DFT results

## amorphous InGaZnO4 (cooled at 3 K/ps), Ga atom (bonded to 5 O and 1 H; to 5 O without the defect; 2.03 Å from the defect) at interstitial H (charge -1; as H on metal; nearest metals Zn at 1.8 Å, Zn at 2.0 Å, Ga at 2.0 Å, Ga at 2.8 Å and Zn at 3.1 Å)
DFT (r2SCAN) results
remark: not checked against measurements; a learned potential made the glass; usually not the lowest form at this charge; without the cell's charged background, about 0.2 eV higher per unit of positive charge; with the core hole its sign may differ
initial-state Ga 1s core-level binding energy shift relative to the Ga average in the defect-free film: -0.44 eV
ΔEB(Ga 1s, initial state) with respect to the same site in the defect-free cell: -0.19 eV